crystal, system, functional, remark, result
amorphous GaZnO_x (Ga/Zn = 1/5), "O atom (bonded to 2 Ga and 1 Zn; 3.27 Å from the defect) at interstitial H (charge +1; as a hydroxyl; nearest metals Zn at 2.4 Å, Zn at 2.4 Å, Zn at 2.5 Å, Zn at 2.5 Å and Zn at 2.7 Å)", HSE06 on r2SCAN geometries, such values missed their lab check; a learned potential made the glass, nuclear quadrupole coupling constant C_Q of ¹⁷O 4.80 MHz
amorphous Ga-Zn oxide (Ga:Zn = 5:1), "O atom (bonded to 1 Ga and 3 Zn; 3.99 Å from the defect) at interstitial H (charge -1; as a hydroxyl; nearest metals Ga at 2.3 Å, Ga at 2.4 Å, Ga at 2.6 Å, Ga at 2.7 Å and Zn at 3.1 Å)", LAK on r2SCAN geometries, such values missed their lab check; a learned potential made the glass; metals trap two of the electrons, nuclear quadrupole coupling constant C_Q of ¹⁷O 2.38 MHz
amorphous InZnO_x (In/Zn = 5/1), "O atom (bonded to 4 In at 2.08 to 2.27 Å), melt-quench model no. 4, without defects", LAK on r2SCAN geometries, such values missed their lab check; a learned potential made the glass, nuclear quadrupole coupling constant C_Q of ¹⁷O -1.87 MHz
amorphous In-Ga oxide (In:Ga = 3:1), "O atom (bonded to 3 In and 1 Ga; 2.44 Å from the defect) at interstitial H (charge -1; as H on metal; nearest metals In at 1.9 Å, In at 1.9 Å, In at 2.4 Å, In at 3.1 Å and In at 3.2 Å)", LAK on r2SCAN geometries, such values missed their lab check; a learned potential made the glass; usually not the lowest form at this charge, nuclear quadrupole coupling constant C_Q of ¹⁷O -3.54 MHz
amorphous InZnO_x (In/Zn = 2/1), "O atom (bonded to 2 In and 2 Zn; 2.87 Å from the defect) at an O vacancy with one H 2.7 Å away (charge -1; as H on metal; the missing O was bonded to 3 In and 1 Zn; the metals nearest to the vacant site are In at 1.5 Å, In at 2.1 Å, Zn at 2.2 Å, In at 2.4 Å and In at 3.7 Å)", LAK on r2SCAN geometries, "such values missed their lab check; a learned potential made the glass; it may ionize in a larger cell; metals trap two of the electrons, and in HSE06 such forms are almost never as stable as charge +1; the sign means little, as η is near 1", nuclear quadrupole coupling constant C_Q of ¹⁷O 2.37 MHz
amorphous In-Ga-Zn oxide (In:Ga:Zn = 3:2:1), "O atom (bonded to 1 In and 2 Ga; to 2 In and 2 Ga without the defect; 2.20 Å from the defect) at interstitial H (charge -1; as a hydroxyl; nearest metals Zn at 2.4 Å, Zn at 2.6 Å, Ga at 2.7 Å, In at 2.7 Å and In at 3.0 Å)", DFT (r2SCAN), "such values missed their lab check; a learned potential made the glass; metals trap two of the electrons, and in HSE06 such forms are almost never as stable as charge +1; includes a lasting rearrangement of the glass", nuclear quadrupole coupling constant C_Q of ¹⁷O 4.35 MHz; EFG tensor asymmetry 0.84
amorphous In-Ga-Zn oxide (In:Ga:Zn = 1:4:1), "O atom (bonded to 2 In, 1 Ga and 1 Zn; 3.42 Å from the defect) at an O vacancy (charge 0; the missing O was bonded to 2 Ga; nearest metals Ga at 1.7 Å, Ga at 1.7 Å, Zn at 2.7 Å, Ga at 2.9 Å and Zn at 3.1 Å)", HSE06 on r2SCAN geometries, such values missed their lab check; a learned potential made the glass, nuclear quadrupole coupling constant C_Q of ¹⁷O -3.43 MHz
amorphous In-Ga oxide (In:Ga = 1:2), "O atom (bonded to 3 Ga; 3.36 Å from the defect) at interstitial H (charge -1; as H on metal; nearest metals Ga at 1.7 Å, Ga at 1.9 Å, In at 3.3 Å, Ga at 3.4 Å and Ga at 3.4 Å)", DFT (r2SCAN), such values missed their lab check; a learned potential made the glass; usually not the lowest form at this charge, nuclear quadrupole coupling constant C_Q of ¹⁷O 6.79 MHz; EFG tensor asymmetry 0.25
amorphous InZnO_x (In/Zn = 1/2), "O atom (bonded to 2 In and 2 Zn; 3.32 Å from the defect) at interstitial H (charge -1; as H on metal; nearest metals Zn at 1.6 Å, Zn at 1.9 Å, In at 2.2 Å, Zn at 3.0 Å and In at 3.4 Å)", DFT (r2SCAN), such values missed their lab check; a learned potential made the glass; usually not the lowest form at this charge, nuclear quadrupole coupling constant C_Q of ¹⁷O -1.90 MHz; EFG tensor asymmetry 0.36
amorphous phase of In-Ga-Zn-O with 2:1:3 cation stoichiometry, "O atom (bonded to 1 In, 1 Ga and 2 Zn; 2.54 Å from the defect) at interstitial H (charge -1; as H on metal; nearest metals Zn at 1.7 Å, Zn at 1.7 Å, Zn at 2.6 Å, Zn at 2.7 Å and Zn at 3.0 Å)", LAK on r2SCAN geometries, such values missed their lab check; a learned potential made the glass; usually not the lowest form at this charge; includes a lasting rearrangement of the glass, nuclear quadrupole coupling constant C_Q of ¹⁷O -2.60 MHz
amorphous phase of In-Ga-Zn-O with 1:3:2 cation stoichiometry, "O atom (bonded to 1 In, 1 Ga and 2 Zn; 2.87 Å from the defect) at interstitial H (charge +1; as a hydroxyl; nearest metals Ga at 2.4 Å, Zn at 2.6 Å, In at 3.0 Å, Ga at 3.1 Å and Zn at 3.3 Å)", DFT (r2SCAN), such values missed their lab check; a learned potential made the glass, nuclear quadrupole coupling constant C_Q of ¹⁷O 1.69 MHz; EFG tensor asymmetry 0.51
amorphous InGaO_x (In/Ga = 2/1), "O atom (bonded to 2 In and 2 Ga; 3.88 Å from the defect) at an O vacancy (charge 0; the missing O was bonded to 1 In and 2 Ga; nearest metals In at 1.8 Å, Ga at 1.8 Å, Ga at 2.7 Å, Ga at 3.0 Å and In at 3.6 Å)", DFT (r2SCAN), such values missed their lab check; a learned potential made the glass; the structure isn't a minimum in HSE06; it may ionize in a larger cell, nuclear quadrupole coupling constant C_Q of ¹⁷O 1.64 MHz; EFG tensor asymmetry 0.60
amorphous InGaO_x (In/Ga = 1/5), "O atom (bonded to 3 Ga at 1.87 to 1.98 Å), melt-quench model no. 5, without defects", r2SCAN with semicore states, such values missed their lab check; a learned potential made the glass, nuclear quadrupole coupling constant C_Q of ¹⁷O 6.66 MHz
amorphous In-Ga-Zn oxide (In:Ga:Zn = 3:1:1), "O atom (bonded to 2 In and 1 Zn; 2.97 Å from the defect) at an O vacancy (charge 0; the missing O was bonded to 3 In and 1 Zn; nearest metals In at 2.0 Å, In at 2.1 Å, Zn at 2.5 Å, In at 2.7 Å and Zn at 2.9 Å)", DFT (r2SCAN), such values missed their lab check; a learned potential made the glass; it may ionize in a larger cell, nuclear quadrupole coupling constant C_Q of ¹⁷O 4.54 MHz; EFG tensor asymmetry 0.74
amorphous phase of In-Ga-Zn-O with 5:1:6 cation stoichiometry, "O atom (bonded to 2 In, 1 Ga and 1 Zn; 2.63 Å from the defect) at interstitial H (charge -1; as a hydroxyl; nearest metals In at 2.6 Å, In at 2.6 Å, In at 2.6 Å, Ga at 2.7 Å and Zn at 2.9 Å)", LAK on r2SCAN geometries, "such values missed their lab check; a learned potential made the glass; it may ionize in a larger cell; metals trap two of the electrons, and in HSE06 such forms are almost never as stable as charge +1; includes a lasting rearrangement of the glass", nuclear quadrupole coupling constant C_Q of ¹⁷O 3.45 MHz
amorphous phase of In-Ga-Zn-O with 4:1:1 cation stoichiometry, "O atom (bonded to 4 In at 2.19 to 2.22 Å), melt-quench model no. 5, without defects", LAK on r2SCAN geometries, such values missed their lab check; a learned potential made the glass, nuclear quadrupole coupling constant C_Q of ¹⁷O 3.39 MHz
amorphous InZnO_x (In/Zn = 1/5), "O atom (bonded to 4 Zn; 3.47 Å from the defect) at interstitial H (charge -1; as H on metal; nearest metals Zn at 1.7 Å, Zn at 1.7 Å, Zn at 1.9 Å, Zn at 3.1 Å and Zn at 3.2 Å)", DFT (r2SCAN), such values missed their lab check; a learned potential made the glass; usually not the lowest form at this charge, nuclear quadrupole coupling constant C_Q of ¹⁷O 2.16 MHz; EFG tensor asymmetry 0.77
am-Ga2O3, "O atom (bonded to 3 Ga; 2.60 Å from the defect) at an O vacancy (charge +2; the missing O was bonded to 3 Ga; nearest metals Ga at 1.7 Å, Ga at 2.0 Å, Ga at 2.8 Å, Ga at 3.3 Å and Ga at 3.3 Å)", HSE06 on r2SCAN geometries, such values missed their lab check; a learned potential made the glass; includes a lasting rearrangement of the glass, nuclear quadrupole coupling constant C_Q of ¹⁷O 5.68 MHz
amorphous phase of In-Ga-Zn-O with 1:3:6 cation stoichiometry, "O atom (bonded to 1 Ga and 2 Zn at 1.83 to 1.93 Å), melt-quench model no. 8, without defects", r2SCAN with semicore states, such values missed their lab check; a learned potential made the glass, nuclear quadrupole coupling constant C_Q of ¹⁷O 4.21 MHz
amorphous phase of In-Ga-Zn-O with 2:3:1 cation stoichiometry, "O atom (bonded to 3 In and 1 Ga; to 2 In and 1 Ga without the defect; 3.54 Å from the defect) at an O vacancy (charge +2; the missing O was bonded to 2 In, 1 Ga and 1 Zn; nearest metals In at 2.3 Å, In at 2.6 Å, Zn at 2.7 Å, Ga at 2.7 Å and In at 3.4 Å)", HSE06 on r2SCAN geometries, such values missed their lab check; a learned potential made the glass, nuclear quadrupole coupling constant C_Q of ¹⁷O 3.11 MHz
amorphous InZnO_x (In/Zn = 1/1), "O atom (bonded to 4 In; 2.40 Å from the defect) at an O vacancy (charge +2; the missing O was bonded to 4 In; nearest metals In at 2.2 Å, In at 2.3 Å, In at 2.4 Å, In at 2.8 Å and Zn at 3.2 Å)", DFT (r2SCAN), such values missed their lab check; a learned potential made the glass, nuclear quadrupole coupling constant C_Q of ¹⁷O 0.89 MHz; EFG tensor asymmetry 0.40
amorphous phase of In-Ga-Zn-O with 10:1:1 cation stoichiometry, "O atom (bonded to 2 In and 2 Zn; 3.33 Å from the defect) at an O vacancy holding one H (charge +1; as H on metal; the missing O was bonded to 4 In; nearest metals In at 2.1 Å, In at 2.1 Å, In at 2.5 Å, In at 2.9 Å and Zn at 3.7 Å)", HSE06 on r2SCAN geometries, such values missed their lab check; a learned potential made the glass, nuclear quadrupole coupling constant C_Q of ¹⁷O 1.74 MHz
amorphous phase of In-Ga-Zn-O with 5:1:3 cation stoichiometry, "O atom (bonded to 3 In and 1 Zn; 3.69 Å from the defect) at interstitial H (charge +1; as a hydroxyl; nearest metals Ga at 2.3 Å, In at 2.5 Å, Ga at 2.8 Å, In at 2.9 Å and Zn at 3.0 Å)", DFT (r2SCAN), such values missed their lab check; a learned potential made the glass; includes a lasting rearrangement of the glass, nuclear quadrupole coupling constant C_Q of ¹⁷O 2.46 MHz; EFG tensor asymmetry 0.46
low-density a-InGaZnO4 (ρ = 4.75 g/cm³), "O atom (bonded to 3 Ga; 2.52 Å from the defect) at an O vacancy holding one H (charge +1; as H on metal; the missing O was bonded to 2 In and 1 Ga; nearest metals Ga at 1.7 Å, In at 2.2 Å, In at 2.3 Å, Ga at 3.0 Å and Zn at 3.1 Å)", DFT (r2SCAN), such values missed their lab check; a learned potential made the glass, nuclear quadrupole coupling constant C_Q of ¹⁷O 6.02 MHz; EFG tensor asymmetry 0.28